First-principles data

Y₂CS (space group R3̄m); DFT (r2SCAN) (remark: without LO-TO splitting); top zone-centre optical mode: 477 cm⁻¹